First-principles data

Crystal; Symmetry; Case; Theory; Remark; Result
Q³ α-cristobalite SiO2(101) surface (4.9 SiOH nm⁻²); -; "band of the skeletal bend at CH bonded to two C and Ru (mixed with the Ru-C stretch of C bonded to O and Ru; skeletal bend at Ru bonded to six C and O; the lower in wavenumber of 2 such; one mode per cell) at the reacting site after the step Ru(chd)(CO)3 → Ru(chd)(CO)2* + CO (chd = 1,3-cyclohexadiene), simulation cell of 1.6 nm²"; rev-vdW-DF2; "such values missed their lab check in r2SCAN+rVV10; the product may have lower forms"; harmonic normal-mode frequency 532 cm-1
Ti(OiPr)4 adsorbed on hydroxylated wurtzite ZnO(0001), with 5.6 bridging OH per nm²; -; 0.69 intact molecules per nm²; r²SCAN+rVV10; "partly dissociated, with a bond stretched by over 18%; the slab has an unscreened polarization field; a bond of the surface opens"; "shortest O(adsorbate)-Zn(surface) bond length 1.97 Å; shortest Ti(adsorbate)-O(surface) bond length 1.78 Å; d_min(H···O) for O-H···O hydrogen bonds donated by the surface 2.06 Å; largest Δr(Ti–O) upon adsorption 0.368 Å; largest Δr(C–O) upon adsorption 0.027 Å; largest Δr(C–H) upon adsorption 0.013 Å"
tetragonal (P42/nmc) Hf0.5Zr0.5O2 with Al on 6.25% of the cation sites and P on 6.25% of the cation sites; -; stress-free, one quasi-random Hf14Zr14Al2P2O64 cell; HSE06; "not checked against measurements; the tetragonal cell is distorted, and is tetragonal only on average"; mean high-frequency relative permittivity 4.36
a-InGaZnO (In:Ga:Zn = 1:2:1); -; "Zn atom (neighbours O at 1.83, 1.86 and 1.90 Å; nearest metal Ga at 3.10 Å; 2.39 Å from the defect) at an O vacancy (charge +2; the missing O was bonded to 1 In, 1 Ga and 1 Zn; nearest metals Zn at 2.4 Å, Ga at 2.8 Å, In at 2.9 Å, Ga at 3.1 Å and Ga at 3.2 Å)"; r2SCAN; "such values missed their lab check; a learned potential made the glass"; "⁶⁷Zn quadrupolar coupling constant C_Q 59.3 MHz; electric field gradient asymmetry parameter 0.27"
H at an interstitial site in amorphous In-W oxide (In:W = 5:1 at. ratio); -; -; HSE06 + transition-state theory with r²SCAN prefactors; "a learned potential made the glass; the activation energy is too high, to judge by measurements on In-Ga-Zn oxides"; σEa of the defect diffusion coefficient over samples, charge +1, 100 to 400 °C 0.23 eV
aqueous Si(OSiH3)F2-OSiH3 + HF2⁻ reaction (Si–O cleavage, SiO2 cluster model); -; 1 further explicit water, etchant at 1 mol/L, a second alternative to the lowest path found, associative path; LC-ωPBE-D3(BJ)/SMD//B3LYP-D4; "this method missed its lab check; with so few waters the barrier may be far off"; Gibbs energy of activation at 25 °C taken as the largest increase from the reactants or any preceding minimum 52.4 kJ/mol
a-Ga-Zn-O (cation ratio Ga:Zn = 1:2); -; O atom (bonded to 1 Ga and 2 Zn at 1.84 to 1.92 Å), defect-free quenched configuration #6; r²SCAN with semicore states; "such values missed their lab check; a learned potential made the glass"; oxygen-17 quadrupolar coupling C_Q 3.81 MHz
Co on the Mo site at the tetragonal MoSi2(110)‖β-Si3N4(0001) coincidence interface; -; 0.53 nm² of interface per solute atom, surface cell ratio 3:1, relative rotation 29.9°, residual Si3N4 strain 3.1% / 2.8%; PBEsol; "the same calculation in r2SCAN missed its lab check; an idealized interface, with no sites tried inside the Si3N4; the fracture surfaces are metastable; includes a transfer of charge that parted faces wouldn't have"; free-surface minus interface segregation energy per solute atom (Rice-Wang, negative = embrittling), with the solute on the Si3N4 fracture surface 3.84 eV
the gas-phase oxidative addition NbHCp2 + CH3OH → NbH2(CH3O)Cp2; -; -; r²SCAN-D4//ωB97X-D3(BJ); the same calculation in ωB97M-V missed its lab check on activation energies; singlet TS enthalpy relative to isolated reactants (T = 298 K) -0.6 kJ/mol
HfZrO4 (hafnium zirconate); #7; F(O)-Al(Hf) associate, polar orthorhombic phase, Hf and Zr in alternate (001) planes, charge -1, spin 1/2, on the O site with 2 Hf and 1 Zr at a mean 2.11 Å, about C1 symmetry, nucleus: F with 1 Al at 1.93 Å, 1 Hf at 2.40 Å and 1 Zr at 2.56 Å, part of the defect, 2.56 Å from the atom with the most spin; HSE06; -; "integrated spin magnetization in the atom's Voronoi volume 0.010 electrons; s-projected spin magnetization within the atom's PAW sphere 0.001 electrons; atomic p spin population ρp (PAW sphere) 0.001 electrons"
AbA–BcB–CaC–BcB–CaC–BcB-stacked 6-layer MoS2 slab; -; stacking listed bottom to top, anions in uppercase; HSE06-D3(BJ) on r²SCAN+rVV10 geometries; not checked against measurements; "electrostatic potential jump from the vacuum below to the vacuum above -51.0 mV; vertical 2D polarization (up is positive) -0.452 pC/m"
amorphous In2O3; -; "In atom (bonded to 5 O; to 6 O without the defect; 2.37 Å from the defect) at an O vacancy (charge +2; the missing O was bonded to 4 In; nearest metals In at 2.4 Å, In at 2.4 Å, In at 2.4 Å, In at 2.5 Å and In at 3.1 Å)"; HSE06 on r²SCAN geometries; "such values missed their lab check, which had only other elements; a learned potential made the glass"; ¹¹⁵In quadrupolar coupling constant C_Q -416 MHz
MgO; Fm-3m; Na on Mg's site next to interstitial H, charge -1, spin 1/2, about C3v symmetry, nucleus: Mg with 1 H at 1.86 Å and 6 O at 2.09 to 2.19 Å, 1.86 Å from the atom with the most spin, mean of 3 alike; HSE06; this charge is never the stable one; "integrated spin magnetization in the atom's Voronoi volume 0.000 electrons; s-projected spin magnetization within the atom's PAW sphere -0.001 electrons; atomic p spin population ρp (PAW sphere) 0.001 electrons; atomic d spin population ρd (PAW sphere) 0.003 electrons"
SiO2/Al0.25Ga0.75N stack with interfaces on the polar Al0.25Ga0.75N faces; -; "N dangling bond (backed by two Al and one Ga) (charge -1; 1.1 Å into the Al0.25Ga0.75N from the interface at the N face (000-1) of Al0.25Ga0.75N; nearest its centre are N at 0.0 Å, Al at 1.8 Å and Al at 1.8 Å) in a stack"; PBEsol on HSE06 geometries; "atoms' shifts narrowly missed their lab check; one small model of the interface"; "change in initial-state N 1s binding energy caused by the defect at one atom 0.0 Å from its centre -2.12 eV; mean defect-induced chemical shift of the aluminum 2p binding energy (initial state, 2 atoms at 1.8 Å from the defect centre) -0.97 eV; change in initial-state Ga 2p binding energy caused by the defect at one atom 1.9 Å from its centre -0.90 eV; change in initial-state Ga 2p binding energy caused by the defect at one atom 2.7 Å from its centre -0.61 eV; defect-induced N 1s core-level binding energy shift (initial-state approximation, mean of 2 atoms at 2.9 Å from the defect centre, lower-valued of 2 groups there) -0.69 eV; defect-induced initial-state N 1s binding-energy shift for one atom 2.9 Å from the defect center (higher-valued of 2 site types at that distance) -0.63 eV"
SiH3Cl adsorbed on a silicon-terminated C54 TiSi2(111) surface already carrying 10.3 CH3 per square nanometer; -; A = 1.36 nm²; r²SCAN+rVV10//rev-vdW-DF2; "the same calculation in rev-vdW-DF2 missed its lab check on clean surfaces; the surface itself rearranges; the layer rearranges into a lower form than its reference; the layer has a lower arrangement that the search missed; may include a further rebuilding of the surface"; binding energy to the surface (negative if bound) -0.30 eV
bare GaN(10-10); -; ordered monolayer of the carboxylic acid C7H5F9O2 (R-COOH → RCOO* + H*, R = 1H,1H,2H,2H-perfluorohexyl, H* on a surface anion), 2.03 molecules per nm², 1 per cell; r²SCAN+rVV10 on rev-vdW-DF2 geometries; "this kind of calculation missed its lab check; such changes were mostly too negative"; coating-induced work function change Δφ from the vacuum level shift under flat-band conditions -0.06 eV
gaseous WF5(OSiMe3); -; name: pentafluoro(trimethylsiloxo)tungsten; binary-encounter-Bethe (BEB) theory on G0W0 levels//ωB97X-D3(BJ); not checked against measurements; "total electron impact ionisation cross-section at 12 eV 0.0558 Å²; total electron impact ionisation cross-section at 15 eV 0.849 Å²; total electron impact ionisation cross-section at 20 eV 5.14 Å²; total electron impact ionisation cross-section at 30 eV 12.6 Å²; total electron impact ionisation cross-section at 50 eV 19.7 Å²; total electron impact ionisation cross-section at 70 eV 22.2 Å²"
a-InGaZnO (In:Ga:Zn = 5:1:6); -; "In atom (neighbours O at 2.08, 2.11, 2.24, 2.26, 2.27 and 2.29 Å; nearest metal In at 3.07 Å; 2.6 Å from the defect) at interstitial H (charge +1; as a hydroxyl; nearest metals In at 2.4 Å, Zn at 2.5 Å, In at 2.6 Å, In at 2.7 Å and In at 3.0 Å)"; LAK ΔSCF on r²SCAN geometries; "not checked against measurements; a learned potential made the glass; without the cell's charged background, about 0.2 eV higher per unit of positive charge"; In 3d core-level shift (CLS) from the mean In binding energy in the pristine film 0.31 eV
single Sn_Si defect in the first atomic layer of TiSi(210) (Si/Ti termination); -; cell axes ordered b < c < a; r²SCAN+rVV10 on rescaled rev-vdW-DF2 geometries; "the same calculation in rev-vdW-DF2 missed its lab check on pure metals; run without spin, though it may be magnetic"; "substitution energy referenced to solid α-Sn and solid Si 0.22 eV; segregation energy relative to the equivalent site 5.0 Å below the surface (negative if this site is favored) -1.77 eV"
Sb-doped InP (F-43m, 6.25% of P sites substituted, 1.2×10²¹ cm⁻³); -; neutral impurity centers of point symmetry -43m, periodically repeated, lattice vectors from the r2SCAN+rVV10 pristine crystal; r2SCAN; not checked against measurements; "mean Sb nearest-neighbour bond length 2.738 Å; deviation of the antimony position from the ideal site 0.00 Å; mean undoped-host bond length at the substitution site 2.549 Å"
reaction AlH3(N(CH3)3)* → AlH3* + N(CH3)3* on Al-terminated D023-ZrAl3(110); -; -; optB88-vdW//rev-vdW-DF2; the same calculation in rev-vdW-DF2 missed its lab check; "activation energy from the adsorbed reactant 0.71 eV; ETS relative to the gas-phase reactant -0.95 eV"
O interstitial near the SiO2/4H-SiC(11-20) interface; -; 0.4 Å into amorphous SiO2 from interface 2, bonded to 1 C + 2 Si at charge 0 and to 2 Si at charge -2; HSE06; "one site in one model; shallow levels aren't counted; its rebonding leaves an atom further out short of a bond; its depth differs with its charge"; "favored charge state with the Fermi energy at the 4H-SiC VBM 0.00 e; equilibrium charge state at EF = EC in 4H-SiC -2 e"
pristine Mo(110); -; "band of the C-H stretch of CH2 bonded to three Mo (the higher in wavenumber of 2 such; one mode per cell) at the reacting site after the step Me* → CH2* + H* (earlier: Me is adsorbed alone), simulation cell of 1.1 nm²"; r²SCAN+rVV10; "not checked against measurements; the product may have lower forms"; absolute IR intensity A per cell (E-field perpendicular to the surface) 1.8 km/mol
zircon (ZrSiO4); -; V(O)-P(Si) associate, most stable geometry for each charge state; DD-r²SCAN; "the spin is unsure; not checked against measurements"; "relaxation volume in charge state -1 with the Fermi level at the valence band maximum -1.2 Å^3; Ω_rel for q = -1 with EF at the conduction-band minimum -5.5 Å^3; ∂E^f/∂ε_biax, (001) plane, tensile ε > 0, q = -1, EF = VBM 67 meV/%; dE_f/dε for uniaxial stress ∥ [100] (ε > 0 in tension, q = -1, EF = E_VBM, min. over orientations) 11 meV/%; strain coefficient of the formation energy (tension positive) for uniaxial loading along [100] with free lateral relaxation, most positive over orientations, charge -1, Fermi level at EV 53 meV/%"